| Compound | Symmetry | Method | Result |
|---|---|---|---|
| ZnAlPTe | R3m | PET-OMat-S (machine-learned potential) | cell volume per atom 24.7 Å^3/atom |
| SrInB2O6 | R-3 | OFR2 | ΔEf -2.25 eV atom⁻¹ |
| Hf3TiSn2 | #42 | r2SCAN | ΘD (elastic) 291.2 K |
| Sn2HfSiO6 | R3 | sX-LDA | computed E_gap 2.27 eV |